First-principles data

Formula; Space group; Theory; Result
La3IrIn3Si2; No. 189; r2SCAN; "average QTAIM charge of La 1.40 e; average QTAIM charge of Ir -1.61 e; average QTAIM charge of In 0.07 e; average QTAIM charge of Si -1.40 e"
ordered In0.25Ga0.75Se; No. 186; r2SCAN+rVV10 shifted to the HSE06 gap; "n∞ 2.70; high-frequency relative permittivity 7.32; refractive index at 589 nm 2.93; optical anisotropy Δn in the long-wavelength limit 0.019; Δn at 589 nm 0.037; direct optical absorption onset E_onset at 1 μm⁻¹ 1.74 eV"